Within DFT-HSE06, Ti on Hf's site next to Zr on Hf's site in HfO2 (Pca21) (charge +1, spin 1/2, about C1 symmetry, nucleus: Hf with 7 O at 2.02 to 2.22 Å, 3.16 Å from the atom with the most spin) (remark: hardly checked against measurements for such a metal; a lower, rearranged state exists; the electron may be partly the host's own; the isotropic part lacks core polarization) is found to have an isotropic ¹⁷⁷Hf hyperfine coupling a of -4.49 MHz and an axial ¹⁷⁷Hf hyperfine coupling b (A∥ = a + 2b) of 0.18 MHz.